At the PBEsol level, the Cl_Se defect in orthorhombic ordered BaSe₀.₅Te₀.₅ (space group No. 59) (1/8 substitution) shows a computed maximum gap around the Fermi energy of 1.525 eV and a computed ε(lowest unoccupied) − ε(highest occupied) of 0.000 eV.